Calculated properties

At the r²SCAN+rVV10 level, the band of the antisymmetric C-H stretch of CH3 bonded to Si (6 modes per cell) at the reacting site after the step N-H* + SiMe3(NMe2) → N-SiMe3* + HNMe2 on SiO2(101) (α-cristobalite, 4.9 NH2/nm²) (lateral cell size 1.6 nm²) (remark: one of several forms of this termination; the product may have lower forms) shows an average bond length for the stretching mode of 1.094 Å and a Cartesian harmonic force constant k coupling the two atoms along their bond of 30.0 eV/Å².
According to rev-vdW-DF2, the band of the symmetric Si-Cl stretch of Cl bonded to Si (mixed with the Si-Si stretch of SiH bonded to two Cl and Si; one mode per cell) at the reacting site after the step SiHCl3(g) → SiHCl2* + Cl* (at two bonded surface atoms (bare Si and bare Si)) on otherwise H-covered Si(110) (1.3 nm² cell) (remark: the product may have lower forms) has an average bond length for the stretching mode of 2.073 Å.